asymmetric 65° grain boundary (5 -2 11)/(-6 -1 9) in D022 Al3Ti by r2SCAN + Landauer transport (remark: this method missed its lab check on pure metals' clean boundaries; without spin, though a magnetic state lies lower) => area-specific resistance 1.94 fΩ m², R̄ (incident from (5 $\bar{2}$ 11) grain) 50.1 %, R̄ (incident from ($\bar{6}$ $\bar{1}$ 9) grain) 51.3 %, area-normalized Landauer conductance 0.2616 ×10¹⁵ S/m²
bcc Mo(110) / Al3-terminated C15 Al2Ca(111) junction, bottom → top, 12:3 surface cells, ε$_{max}$ = 2.6%, close-packed rows ∥ by LAK + Landauer transport (remark: the same calculation in r2SCAN missed its lab check on sharp joins of pure metals; an idealized interface) => area-specific resistance 2.04 fΩ m², average electron reflection coefficient, incident from the bottom Mo 73.1 %, mean electron reflection probability, upper Al$_{2}$Ca side 49.3 %, area-normalized Landauer conductance 0.3006 ×10¹⁵ S/m²